DFT results

| formula | case | method | remark | result |
|---|---|---|---|---|
| a-Ga-Zn-O (cation ratio Ga:Zn = 1:5) | O atom (bonded to 1 Ga and 3 Zn at 1.85 to 2.12 Å), quenched structure 2, no defects | r2SCAN with semicore states | such values missed their lab check; a learned potential made the glass | C_Q (e²qQ/h) of ¹⁷O -3.87 MHz |
| amorphous In-Ga-Zn-O (In:Ga:Zn = 1:1:4) | O atom (bonded to 1 In and 3 Zn; 2.84 Å from the defect) at interstitial H (charge -1; as a hydroxyl; nearest metals Ga at 2.5 Å, Zn at 2.6 Å, Zn at 2.6 Å, In at 2.6 Å and Zn at 2.7 Å) | r²SCAN | such values missed their lab check; a learned potential made the glass; it may ionize in a larger cell; metals trap two of the electrons, and in HSE06 such forms are almost never as stable as charge +1 | C_Q (e²qQ/h) of ¹⁷O 0.92 MHz; asymmetry parameter η of the electric field gradient tensor 0.73 |
| a-In-Ga-O (cation ratio In:Ga = 1:1) | O atom (bonded to 2 In and 1 Ga; 2.92 Å from the defect) at an O vacancy holding one H (charge -1; as H on metal; the missing O was bonded to 3 In; nearest metals In at 1.7 Å, In at 1.9 Å, In at 2.4 Å, Ga at 3.4 Å and In at 3.4 Å) | r²SCAN | such values missed their lab check; a learned potential made the glass; metals trap two of the electrons, and in HSE06 such forms are almost never as stable as charge +1; the sign means little, as η is near 1 | C_Q (e²qQ/h) of ¹⁷O -5.17 MHz; asymmetry parameter η of the electric field gradient tensor 0.99 |
| amorphous In-Ga-Zn-O (In:Ga:Zn = 10:1:1) | O atom (bonded to 3 In and 1 Ga at 1.89 to 2.33 Å), quenched structure 1, no defects | LAK on r2SCAN geometries | such values missed their lab check; a learned potential made the glass | C_Q (e²qQ/h) of ¹⁷O -2.19 MHz |
| reduced-density amorphous InGaZnO$_4$ (ρ = 4.75 g cm⁻³) | O atom (bonded to 1 In, 1 Ga and 2 Zn at 1.90 to 2.22 Å), quenched structure 3, no defects | LAK on r2SCAN geometries | such values missed their lab check; a learned potential made the glass | C_Q (e²qQ/h) of ¹⁷O 1.85 MHz |
| a-Ga-Zn-O (cation ratio Ga:Zn = 1:2) | O atom (bonded to 2 Ga and 1 Zn; 3.75 Å from the defect) at an O vacancy (charge 0; the missing O was bonded to 1 Ga and 2 Zn; nearest metals Ga at 1.5 Å, Zn at 1.6 Å, Zn at 2.0 Å, Ga at 3.1 Å and Zn at 3.6 Å) | LAK on r2SCAN geometries | such values missed their lab check; a learned potential made the glass | C_Q (e²qQ/h) of ¹⁷O 5.24 MHz |
| amorphous In-Ga-Zn-O (In:Ga:Zn = 3:1:2) | O atom (bonded to 2 In, 1 Ga and 1 Zn; to 1 In, 1 Ga and 2 Zn without the defect; 2.26 Å from the defect) at an O vacancy holding two H (charge 0; as two H on metals; the missing O was bonded to 1 In, 1 Ga and 2 Zn; nearest metals Zn at 1.9 Å, Ga at 1.9 Å, Zn at 2.2 Å, In at 2.8 Å and Ga at 3.4 Å) | HSE06 on r2SCAN geometries | such values missed their lab check; a learned potential made the glass | C_Q (e²qQ/h) of ¹⁷O 4.19 MHz |
| amorphous In-Ga-Zn-O (In:Ga:Zn = 4:2:3) | O atom (bonded to 1 In, 1 Ga and 1 Zn; 3.01 Å from the defect) at interstitial H (charge +1; as a hydroxyl; nearest metals Zn at 2.5 Å, Zn at 2.5 Å, In at 2.5 Å, Ga at 2.8 Å and Ga at 2.8 Å) | r²SCAN | such values missed their lab check; a learned potential made the glass | C_Q (e²qQ/h) of ¹⁷O 3.12 MHz; asymmetry parameter η of the electric field gradient tensor 0.59 |
| amorphous In-Ga-Zn-O (In:Ga:Zn = 1:3:6) | O atom (bonded to 2 In, 1 Ga and 1 Zn; 3.34 Å from the defect) at an O vacancy holding two H (charge +2; as one H on metal and a hydroxyl; the missing O was bonded to 1 In, 1 Ga and 1 Zn; nearest metals Ga at 2.1 Å, Zn at 2.5 Å, In at 2.7 Å, Zn at 3.3 Å and Ga at 3.5 Å) | r²SCAN | such values missed their lab check; a learned potential made the glass | C_Q (e²qQ/h) of ¹⁷O 4.43 MHz; asymmetry parameter η of the electric field gradient tensor 0.28 |
| amorphous Ga2O3 | O atom (bonded to 3 Ga; 2.55 Å from the defect) at interstitial H (charge +1; as a hydroxyl; nearest metals Ga at 2.4 Å, Ga at 2.6 Å, Ga at 2.6 Å, Ga at 3.1 Å and Ga at 3.4 Å) | LAK on r2SCAN geometries | such values missed their lab check; a learned potential made the glass; includes a lasting rearrangement of the glass | C_Q (e²qQ/h) of ¹⁷O 4.71 MHz |
| amorphous In-Ga-Zn oxide (In:Ga:Zn = 2:2:1) | O atom (bonded to 2 In and 1 Ga; 3.17 Å from the defect) at interstitial H (charge -1; as H on metal; nearest metals In at 1.9 Å, In at 2.0 Å, In at 2.8 Å, In at 3.1 Å and In at 3.4 Å) | r²SCAN | such values missed their lab check; a learned potential made the glass; usually not the lowest form at this charge | C_Q (e²qQ/h) of ¹⁷O 3.37 MHz; asymmetry parameter η of the electric field gradient tensor 0.43 |
| amorphous In-Ga-Zn-O (In:Ga:Zn = 1:3:2) | O atom (bonded to 1 In, 1 Ga and 1 Zn; 3.69 Å from the defect) at an O vacancy (charge +2; the missing O was bonded to 1 In, 1 Ga and 1 Zn; nearest metals In at 2.4 Å, Zn at 2.4 Å, Ga at 3.2 Å, Ga at 3.3 Å and In at 3.4 Å) | LAK on r2SCAN geometries | such values missed their lab check; a learned potential made the glass; includes a lasting rearrangement of the glass | C_Q (e²qQ/h) of ¹⁷O 5.07 MHz |
| a-In-Zn-O (cation ratio In:Zn = 1:1) | O atom (bonded to 4 Zn; 3.99 Å from the defect) at interstitial H (charge -1; as a hydroxyl; nearest metals Zn at 2.4 Å, Zn at 2.6 Å, Zn at 2.7 Å, Zn at 2.7 Å and Zn at 2.9 Å) | HSE06 on r2SCAN geometries | such values missed their lab check; a learned potential made the glass; it may ionize in a larger cell; metals trap two of the electrons, and in HSE06 such forms are almost never as stable as charge +1; includes a lasting rearrangement of the glass | C_Q (e²qQ/h) of ¹⁷O 1.09 MHz |
| a-Ga-Zn-O (cation ratio Ga:Zn = 1:1) | O atom (bonded to 2 Ga and 1 Zn; 2.97 Å from the defect) at an O vacancy (charge 0; the missing O was bonded to 2 Ga and 1 Zn; nearest metals Zn at 1.6 Å, Ga at 1.6 Å, Ga at 2.7 Å, Zn at 3.7 Å and Ga at 3.7 Å) | r²SCAN | such values missed their lab check; a learned potential made the glass | C_Q (e²qQ/h) of ¹⁷O 6.46 MHz; asymmetry parameter η of the electric field gradient tensor 0.37 |
| amorphous In-Ga-Zn-O (In:Ga:Zn = 1:2:1) | O atom (bonded to 1 In and 2 Ga; to 2 In and 1 Ga without the defect; 1.48 Å from the defect) at an O vacancy (charge +2; the missing O was bonded to 1 In and 2 Ga; nearest metals Ga at 2.0 Å, In at 2.4 Å, Ga at 2.6 Å, Zn at 2.6 Å and In at 3.2 Å) | LAK on r2SCAN geometries | such values missed their lab check; a learned potential made the glass; includes a lasting rearrangement of the glass | C_Q (e²qQ/h) of ¹⁷O 5.11 MHz |
| amorphous In-Ga-Zn oxide (In:Ga:Zn = 2:1:1) | O atom (bonded to 2 In and 1 Ga; 3.71 Å from the defect) at interstitial H (charge +1; as a hydroxyl; nearest metals Zn at 2.3 Å, Zn at 2.3 Å, In at 2.6 Å, Ga at 2.8 Å and In at 3.0 Å) | LAK on r2SCAN geometries | such values missed their lab check; a learned potential made the glass | C_Q (e²qQ/h) of ¹⁷O 4.52 MHz |
| amorphous In-Ga-Zn-O (In:Ga:Zn = 4:1:1) | O atom (bonded to 3 In and 1 Ga; 2.25 Å from the defect) at interstitial H (charge -1; as H on metal; nearest metals In at 1.7 Å, In at 2.1 Å, In at 3.1 Å, Ga at 3.2 Å and Ga at 3.4 Å) | HSE06 on r2SCAN geometries | such values missed their lab check; a learned potential made the glass; usually not the lowest form at this charge | C_Q (e²qQ/h) of ¹⁷O 1.96 MHz |
| amorphous In-Ga-Zn oxide (In:Ga:Zn = 1:1:2) | O atom (bonded to 1 Ga and 3 Zn at 1.83 to 2.27 Å), defect-free, quenched sample 4 | r2SCAN with semicore states | such values missed their lab check; a learned potential made the glass | C_Q (e²qQ/h) of ¹⁷O -2.48 MHz |
| a-In-Ga-O (cation ratio In:Ga = 1:5) | O atom (bonded to 3 Ga; 3.41 Å from the defect) at interstitial H (charge -1; as H on metal; nearest metals Ga at 1.5 Å, Ga at 2.8 Å, Ga at 3.1 Å, Ga at 3.3 Å and In at 3.4 Å) | LAK on r2SCAN geometries | such values missed their lab check; a learned potential made the glass; usually not the lowest form at this charge | C_Q (e²qQ/h) of ¹⁷O 3.45 MHz |
| amorphous In-Ga-Zn-O (In:Ga:Zn = 5:1:3) | O atom (bonded to 4 In; 3.08 Å from the defect) at interstitial H (charge -1; as a hydroxyl; nearest metals In at 2.5 Å, In at 2.6 Å, In at 2.6 Å, In at 2.7 Å and Zn at 3.4 Å) | r²SCAN | such values missed their lab check; a learned potential made the glass; it may ionize in a larger cell; metals trap two of the electrons, and in HSE06 such forms are almost never as stable as charge +1; includes a lasting rearrangement of the glass | C_Q (e²qQ/h) of ¹⁷O 2.72 MHz; asymmetry parameter η of the electric field gradient tensor 0.09 |
| amorphous In$_2$O$_3$ (a-In$_2$O$_3$) | O atom (bonded to 3 In; 3.04 Å from the defect) at an O vacancy (charge +2; the missing O was bonded to 4 In; nearest metals In at 2.1 Å, In at 2.2 Å, In at 2.9 Å, In at 3.0 Å and In at 3.9 Å) | HSE06 on r2SCAN geometries | such values missed their lab check; a learned potential made the glass | C_Q (e²qQ/h) of ¹⁷O 5.63 MHz |
| amorphous In-Ga-Zn oxide (In:Ga:Zn = 3:1:1) | O atom (bonded to 4 In at 2.12 to 2.25 Å), defect-free, quenched sample 3 | HSE06 on r2SCAN geometries | such values missed their lab check; a learned potential made the glass | C_Q (e²qQ/h) of ¹⁷O -2.01 MHz |
| amorphous In-Ga-Zn-O (In:Ga:Zn = 5:1:6) | O atom (bonded to 2 In and 1 Ga; 2.94 Å from the defect) at an O vacancy (charge +2; the missing O was bonded to 3 In; nearest metals In at 2.3 Å, In at 2.5 Å, In at 3.0 Å, In at 3.2 Å and In at 3.3 Å) | HSE06 on r2SCAN geometries | such values missed their lab check; a learned potential made the glass; includes a lasting rearrangement of the glass | C_Q (e²qQ/h) of ¹⁷O 6.98 MHz |
| a-In-Zn-O (cation ratio In:Zn = 1:3) | O atom (bonded to 1 In and 3 Zn; 2.71 Å from the defect) at an O vacancy (charge +2; the missing O was bonded to 3 In and 1 Zn; nearest metals In at 2.0 Å, In at 2.2 Å, In at 2.6 Å, Zn at 2.8 Å and Zn at 2.9 Å) | r²SCAN | such values missed their lab check; a learned potential made the glass; includes a lasting rearrangement of the glass | C_Q (e²qQ/h) of ¹⁷O -2.72 MHz; asymmetry parameter η of the electric field gradient tensor 0.66 |
| a-In-Zn-O (cation ratio In:Zn = 2:1) | O atom (neighbours In at 2.08 Å (which has 6 O), In at 2.10 Å (5 O), In at 2.14 Å (5 O); 2.88 Å from the defect) at an O vacancy (charge 0; the missing O was bonded to 3 In; nearest metals In at 1.6 Å, In at 2.0 Å, In at 2.3 Å, In at 3.6 Å and In at 3.6 Å) | HSE06 on r2SCAN geometries | such values missed their lab check; a learned potential made the glass; it may ionize in a larger cell | C_Q (e²qQ/h) of ¹⁷O 5.98 MHz; asymmetry parameter η of the electric field gradient tensor 0.37 |
| amorphous In-Ga-Zn-O (In:Ga:Zn = 2:1:3) | O atom (bonded to 2 In, 1 Ga and 1 Zn; 3.83 Å from the defect) at an O vacancy holding one H (charge +1; as H on metal; the missing O was bonded to 1 In and 2 Zn; nearest metals Zn at 2.0 Å, Zn at 2.2 Å, In at 2.5 Å, Zn at 3.0 Å and In at 3.1 Å) | HSE06 on r2SCAN geometries | such values missed their lab check; a learned potential made the glass; the sign means little, as η is near 1 | C_Q (e²qQ/h) of ¹⁷O 3.20 MHz |
| a-Ga-Zn-O (cation ratio Ga:Zn = 5:1) | O atom (bonded to 4 Ga; to 3 Ga without the defect; 3.44 Å from the defect) at an O vacancy (charge 0; the missing O was bonded to 3 Ga; nearest metals Ga at 1.5 Å, Ga at 1.6 Å, Ga at 2.2 Å, Ga at 3.4 Å and Ga at 3.7 Å) | HSE06 on r2SCAN geometries | such values missed their lab check; a learned potential made the glass | C_Q (e²qQ/h) of ¹⁷O 2.03 MHz |
| amorphous In-Ga-Zn oxide (In:Ga:Zn = 2:3:1) | O atom (bonded to 1 In and 2 Ga; 3.28 Å from the defect) at interstitial H (charge +1; as a hydroxyl; nearest metals Ga at 2.4 Å, Ga at 2.5 Å, Ga at 2.8 Å, Ga at 2.8 Å and In at 3.2 Å) | HSE06 on r2SCAN geometries | such values missed their lab check; a learned potential made the glass | C_Q (e²qQ/h) of ¹⁷O 5.30 MHz |